Calculated properties

Formula, Space group, System, Functional, Remark, Result
LuO2, C2/m, "Ca substituting for Lu, 1 in 8", DFT-HSE06, doubtful: it includes the strain energy of another functional's geometry, substitutional energy 4.37 eV
Ti4AlN3, "P63/mmc, no. 194", "Ta_{Al}, 25% Ta doping", r2SCAN+D3(BJ)-ATM, "doubtful: the moment doesn't fit the electron count, so bands are partly filled on this k-mesh", cell spin magnetic moment 1.009 μB; highest spin magnetic moment among all atomic sites 0.192 μB
Ti2VRuO6, "R3, no. 146", -, DFT-HSE06, -, mean density of states in a window of roughly ±0.4 eV centred on EF 0.030 states/eV per atom; spin polarisation of the electronic states near the Fermi level 83.06 %; highest spin magnetic moment among all atomic sites 2.038 μB
WRu2Zn, "P4/mmm, no. 123", "(110) facet, 6.5-Å-thick slab", DFT-r2SCAN, -, E_vac − EF 4.91 eV
La3Pd2Ag, "R-3c, no. 167", "V_{La} (q = 0), 24 atoms per supercell, pure elements as reference", PET-MAD-S 1.6 (machine-learned potential), -, formation enthalpy 2.49 eV
WRu4Al3, "I4/mmm, no. 139", "Ga_{Al} (site 1 of 2), 1 out of 12", r2SCAN+SOC, -, mean density of states in a window of roughly ±0.4 eV centred on EF 0.342 states/eV per atom
NaScAsPO7, "P1, no. 1", -, DFT-PBEsol, -, ΔHf -2.35 eV/atom
Mg6InAl, P4/mmm, -, DFT-PBEsol, -, ΔHf -0.05 eV/atom
Ge9S9AsSe8, -, "2D slab, short dopant–dopant distance", DFT-PBEsol, doubtful: the cell's symmetry or starting geometry may have kept it from a lower structure, energy change ΔE on forming the pair from isolated defects -1.211 eV
Mg2Y3Sc, "P4/mmm, no. 123", "Y_{Sc} (q = 0), 54 atoms per supercell", WC, -, mean density of states in a window of roughly ±0.4 eV centred on EF 1.365 states/eV per atom
Zr5TiIr2, "P-4m2, no. 115", -, DFT-r2SCAN, -, V/N 19.1 A^3/atom
TaMoSe4, -, 2D slab, SG4, -, IP 5.28 eV
Zn3Se2Te, P3m1, "Br substituting for Se (site 1 of 2), 1 in 8", rSCAN, doubtful: it includes the strain energy of another functional's geometry, substitutional energy 1.48 eV
Y3Pd2, "P4/mbm, no. 127", "(100) facet, 3.8-Å-thick slab", MS-PBEl, doubtful: it includes the strain energy of another functional's geometry, surface energy per unit area 1.22 J m-2
NiSiO3, "C2/c, no. 15", -, DFT-HSE06, -, shortest interatomic distance d_min 1.598 Å
AsTeS2, "P1, no. 1", -, rVV10, -, compression modulus 12 GPa
IrCo2Ni, P-6m2, -, DFT-PBEsol, -, lowest zone-center optical phonon frequency (negative if imaginary) 100.5 cm-1
AgCu8, "R-3, no. 148", "(0001) facet, 12.5-Å-thick slab", r2SCAN+D4, doubtful, mean density of states in a window of roughly ±0.2 eV centred on EF 0.330 states/eV per atom
SrCuTiH6, "F-43m, no. 216", "V_{Cu} (q = 0), 36 atoms per supercell, pure elements as reference", DFT (LDA), doubtful: it includes the strain energy of another functional's geometry, formation enthalpy 0.91 eV
Ti4Ta4W3, "C2/m, no. 12", "(110) facet, 13.4-Å-thick slab", r2SCAN+SOC, doubtful: it includes the strain energy of another functional's geometry, surface energy per unit area 2.74 J m-2
Pb4CdTe5, -, "(100) slab, ~8 Å slab cut parallel to {322} of the cubic parent structure, with Se occupying the outermost Te sites", WC, -, calculated band gap 0.44 eV
ScTi3, Cmcm, "(001) surface, 7.0 Å film", TM, doubtful: it includes the strain energy of another functional's geometry, surface energy per unit area 2.10 J m-2
W2S5O, C2/m, -, PET-OMAD-S (machine-learned potential), doubtful: it relaxed to a cell whose proportions differ from the given one's by over 8%, "G_Hill 17.01 GPa; VRH Young's modulus 43.48 GPa; maximum phonon frequency at Γ (simulation cell) 746.0 cm-1; E_mix (ref. WO3 and WS3, both P4/nmm) 5.942 meV per atom; Poisson's ratio from the Hill-averaged bulk and shear moduli 0.278; longitudinal acoustic velocity (polycrystalline average) 3.468 km/s"
La2TiMn3B4, "C222, no. 21", -, PBEsol+DMFT, -, maximum PM-phase persistent d-shell moment 0.843 μB; largest instantaneous d-shell magnetic moment 2.107 μB; mass enhancement factor 1.640
HfSn2S2Se4, -, "As_{S} in a sheet, 1 out of 6", DFT-PBEsol, doubtful, E_vac − EF 5.93 eV
GaAl6Sb7, R3m, "neutral Al vacancy (site 5 of 6), 42-atom cell", DFT-r2SCAN, -, average nearest-neighbor outward relaxation at the defect site -0.197 Å; displacement d_max of the most displaced host atom 0.205 Å
Ca2LaZn2Ga2, "R-3m, no. 166", "V_{Zn} (q = 0), 28 atoms per supercell", HSE12s, -, mean density of states in a window of roughly ±0.4 eV centred on EF 0.484 states/eV per atom
SrPtCuAl5, "Imm2, no. 44", "(010) facet, 18.2-Å-thick slab", DFT-r2SCAN, -, E_vac − EF 3.91 eV
Pt5Ni3Cu8, C2/m, "Au substituting for Pt (site 1 of 3), 1 in 15", DFT-PBEsol, -, substitutional energy 0.44 eV
PdNi2Sn, "P4/mmm, no. 123", -, PET-OMat-S (machine-learned potential), -, elastic stiffness constant C44 85.53 GPa; Poisson's ratio from the Hill-averaged bulk and shear moduli 0.323
AgNCO, Cmcm, "Fe substituting for Ag, 1 in 8", vdW-DF2, doubtful: the cell isn't fully relaxed, substitutional energy 0.48 eV
RuRhAlSi, F-43m, "neutral Al-on-Si antisite, 32-atom cell", DFT-HSE06, -, mean density of states in a window of roughly ±0.4 eV centred on EF 0.163 states/eV per atom